Calculated properties

According to DLPNO-CCSD(T)/CBS//B3LYP-D4 plus ωB97M-V/SMD solvation, the aqueous cleavage of the Si-N bond of Si(OH)3-NHSiH3 (a cluster model of silicon nitride) by acid hydrolysis with H3O⁺ (2 further explicit waters, etchant at 1 mol/L, associative path) (remark: this method missed its lab check; the change with temperature is unreliable; ωB97M-V's Si-N barriers are far below those from measured etch rates) has a log10(k_Eyring/s⁻¹) per bond at 80 °C with 1 mol/L etchant of 5.7 and a log10(k_Eyring/s⁻¹) per bond at 160 °C with 1 mol/L etchant of 5.4.
At the DFT (PBEsol) level, randomly located nitrogen interstitial defects (N_i) in IrAl (Pm-3m, cubic) (2.8 per 100 lattice sites, begun on the site that a DFT search chose) (remark: the interstitials may not be on their most stable site; many interstitials left their starting site) shows a ΔE per interstitial, started instead from the MLIP-selected site of 0.03 eV.
At the rev-vdW-DF2 level, gaseous CuC14H25N2O in the saturated vapor over solid Cu2(C14H25N2O)2 (C14H25N2O has SMILES COC(=NC1CCCCC1)[N-]C1CCCCC1) (molecular crystal, space group P21/c, 2 formula units per primitive cell) (remark: this method missed its lab check on differences between like compounds; melting and decomposition are ignored; this method overstates metal-organics' vapor pressures, on average over tenfold; a very soft mode may overstate the entropy and pressure; this functional's sublimation energies depend on the pseudopotentials) shows a vapor mole fraction y_i at P_sat = 1 Torr of 2.6e-16.
At the r2SCAN+rVV10 level, a shorted capacitor of tetragonal (P4mm) PbZr0.5Ti0.5O3 (001) between Cu(001) electrodes (16 cation planes thick, ending in (Zr,Ti)O2 below and PbO above, ordered alloy, fcc Cu strained to fit the film, single domain, polarized away from the top interface, planes counted from the interface that the polarization points away from) (remark: not checked against measurements; an interface reacted) shows a local density of states at the Fermi energy in cation plane 13 of 0.00020 per eV per cation, a local density of states at the Fermi energy in cation plane 14 of 0.0065 per eV per cation, a local density of states at the Fermi energy in cation plane 15 of 0.011 per eV per cation and a local density of states at the Fermi energy in cation plane 16 of 0.20 per eV per cation.
At the hybrid DFT (HSE06) level, tetragonal P42/nmc Hf0.5Zr0.5O2 with Y substituting 6.25% of the cation sites and H substituting 3.12% of the anion sites (stress-free, one quasi-random Hf15Zr15Y2O62H2 cell) (remark: not checked against measurements) shows an average high-frequency dielectric constant ε_∞ of 4.58.
At the DFT (r2SCAN) level, interstitial C atom in the vicinity of the a-Al2O3/a-InGaZnO4 interface (0.8 Å into the amorphous InGaZnO4 from interface 1, bonded to 1 Ga + 1 O at charge +2, Fermi level at the VBM of amorphous InGaZnO4, against graphite) (remark: one site in one model; not converged with the cell's size; not checked against measurements) shows a ΔH_f (q = +2) of -1.15 eV.
At the r2SCAN+rVV10 level, the band of the antisymmetric Rh-N stretch of N bonded to two C and two Rh (mixed with the skeletal bend at N bonded to two C and two Rh; one mode per cell) at the reacting site after the step SiMe3(NMe2) → SiMe3* + NMe2* on bare Rh(111) (1.0 nm² cell) (remark: the product may have lower forms) shows a mean bond length ⟨r⟩ of the stretching bonds of 2.088 Å, a Cartesian force constant of the bonded pair projected onto the bond axis of 5.7 eV/Å² and a portion of the band attributable to the stated motion of 39 %.
At the DD-PBE0 on HSE06 geometries level, manganese at the lanthanum position in hexagonal lanthanum oxide (charge +1, spin 3/2, about Cs symmetry, nucleus: La with 7 O at 2.35 to 2.71 Å, 4.02 Å from the atom with the most spin, mean of 2 alike) (remark: this charge is never the stable one) shows a Voronoi spin population of the atom of 0.005 electrons.
According to DFT (r2SCAN), vanadium trialuminide (I4/mmm, tetragonal) (D022 structure, in shear on (001) along [010], other stresses relaxed) (remark: past the first instability in r2SCAN) has a shortest V–Al bond length at peak stress among bonds present in the unstrained crystal of 2.57 Å, a d_max(V–Al) at peak stress over pairs that are neighbors at zero strain of 3.39 Å, a smallest aluminum–aluminum separation at maximum stress between atoms that were neighbours at zero strain of 2.57 Å and a longest Al–Al bond length at peak stress (bonds as defined in the unstrained crystal) of 3.25 Å.
At the harmonic transition-state theory on RPBE//rev-vdW-DF2 level, the reaction NiCp(NO)* → Ni(Cp)* + NO* on Ni-terminated δ-Ni2Si(100) (axes b < a < c) precovered with 22.9 Ni per nm² (1.05 nm² cell) (remark: the barrier may be too high, as the path starts above the reactants' lowest state; the program warned about an electronic state; only an estimate, as no saddle converged; may be too fast, as any rise to the separated fragments isn't counted) shows a log10(k_1/s⁻¹), forward step, T = 200 °C of 7.0, a log10(k_1/s⁻¹), forward step, T = 300 °C of 8.1, a log10(k_1/s⁻¹), forward step, T = 400 °C of 8.9 and a log10 of the probability of reaction per surface impingement from the gas at 300 °C of 0.0.
At the r2SCAN molecular dynamics level, the recoil ejection of Si from the surface of amorphous Si3N4 bearing NH2 and NH, reconstructed and then loaded with 3.4 HF per square nanometre (kick along the outward normal to the Si atom and not to its ligands, which has 3 Si-N and 1 Si-F bonds to the surface or its ligands and lies 2.02 Å below the highest atom, 1.16 nm² cell at 0 K, one trajectory after a recoil of 19.0 eV, the departing fragment being the kicked atoms with any ligands that hung on them, less any that have broken away) (remark: a learned potential made the glass) shows a force pulling the departing fragment back at t = 112.81 fs of 0.10 eV/Å and a force pulling the departing fragment back at t = 135.27 fs of 0.03 eV/Å.
At the r2SCAN molecular dynamics level, the recoil ejection of H from the surface of Si(110):H (1 H per top Si) + 3.2 HF/nm² (kick along the outward normal to the H atom, which has 1 H-Si bond to the surface and lies 0.03 Å below the highest atom, 1.25 nm² cell at 0 K, one trajectory after a recoil of 4.369 eV) shows a magnetic moment from the spin density inside the H's atomic spheres at a simulation time of 1.92 fs of 0.00 Bohr magnetons, a magnetic moment from the spin density inside the H's atomic spheres at a simulation time of 4.2 fs of 0.00 Bohr magnetons, a magnetic moment from the spin density inside the H's atomic spheres at a simulation time of 7.23 fs of 0.27 Bohr magnetons, a magnetic moment from the spin density inside the H's atomic spheres at a simulation time of 11.25 fs of 0.33 Bohr magnetons and a magnetic moment from the spin density inside the H's atomic spheres at a simulation time of 18.03 fs of 0.37 Bohr magnetons.
At the r2SCAN ΔSCF on r2SCAN+rVV10 geometries level, a C atom (in CH3; bonded to 3 H, and to Ti of the surface; one of 2 alike) of the adsorbed product of the step InMe2* → InMe* + Me* (earlier: InMe3 dissociates at its bond to Me) on clean TiN(100) (coverage 0.86 per nm²) (remark: not checked against measurements; the program warned about the relaxation's electronic state; the product may have lower forms) shows a C 1s CLS (ref.: C bonded to 3 H and In in InMe3 gas, WF of adsorbate-free surface added) of -3.52 eV, an initial-state part of the C 1s shift (relative to C bonded to 3 H and In in gaseous InMe3, after adding the adsorbate-free surface's work function) of -1.38 eV and a final-state (screening) part of the C 1s shift (relative to C bonded to 3 H and In in gaseous InMe3, after adding the adsorbate-free surface's work function) of -2.14 eV.
At the DFT (PBEsol) level, the band of the bend of OH bonded to Ga and Hf (the lower in wavenumber of 2 such; one mode per cell) at the reacting site after the step O-HfCl3* + H2O → O-HfCl2(OH)* + HCl (earlier: HfCl4 binds at O-H and loses Cl as HCl) on OH-terminated amorphous InGaZnO4 (6.9 OH nm⁻²) (1.2 nm² cell) (remark: not checked against measurements; one small patch, and a learned potential made the glass; other bonds also changed, which the equation doesn't show; the product may have lower forms) shows a surface-normal component of the infrared intensity per cell of 26 km/mol.
According to harmonic transition-state theory on RPBE//rev-vdW-DF2, Al(CH3)Cl(a) → AlCl(a) + CH3(a) at the Al-terminated Ni2Al3(10-11) surface (remark: the barrier may be too low, as DFT didn't follow the whole path) has a log10(k_1/s⁻¹), forward step, T = 200 °C of 7.8, a log10(k_1/s⁻¹), forward step, T = 300 °C of 8.6, a log10(k_1/s⁻¹), forward step, T = 400 °C of 9.2 and a lg(k_rev/s⁻¹) at 300 °C, site-normalised, unit coverages of 3.8.
At the PBE0-D3(BJ) on r2SCAN+rVV10 geometries level, the reaction Si-C + CH3OH → Si-OCH3 + H-C of one molecule with one Si-C bond in H-free amorphous silicon oxycarbide with 9 at.% C (Si42C10O64 model) (at one 1.97 Å bond picked for a low product, with the attacked Si bonded to 3 O and 1 C, and the leaving C to 4 Si at angles of 100°, 110° and 111° to the bond) (remark: barely checked against measurements; the glass is a bond-switching model; other bonds change too; probably about 0.2 eV too low, to judge by coupled cluster on molecules; the highest of 3 saddles; the H passes by way of another atom; a higher saddle may lie on the way) shows a transition-state energy relative to the gas-phase molecule and pristine glass of 1.02 eV and an activation energy E_a from the lowest-energy pre-reaction state at the bond of 1.59 eV.